{"formula": "silver ditungstate", "sg": "No. 12", "xc": "r2SCAN", "formation enthalpy [eV per atom]": -1.7}